1. hexagonal ZrNiAl (No. 189): PBEsol, harmonic lowest zone-centre optic phonon wavenumber calculated with PBEsol (negative when imaginary) 144 cm-1, highest Γ-point phonon frequency without LO-TO splitting (PBEsol) 334 cm-1, lowest phonon frequency at cell-doubling q-points (PBEsol, negative if imaginary) -29 cm-1, GGA-PBEsol frequency of the leading phonon instability (negative, 0 if absent) -29 cm-1, PBEsol highest phonon frequency ω$_{max}$ 368 cm-1
2. rhombohedral AuScS$_{2}$ (No. 166): PBEsol, harmonic lowest zone-centre optic phonon wavenumber calculated with PBEsol (negative when imaginary) 73 cm-1, highest Γ-point phonon frequency without LO-TO splitting (PBEsol) 418 cm-1, lowest phonon frequency at cell-doubling q-points (PBEsol, negative if imaginary) -17 cm-1, GGA-PBEsol frequency of the leading phonon instability (negative, 0 if absent) -17 cm-1, PBEsol highest phonon frequency ω$_{max}$ 428 cm-1